{"formula": "orthorhombic PtFeMnTi", "sg": "Pmmm", "case": "+1.2% uniaxial strain along [001]", "xc": "GGA-PBEsol", "volume per atom [Å3/atom]": 13.3}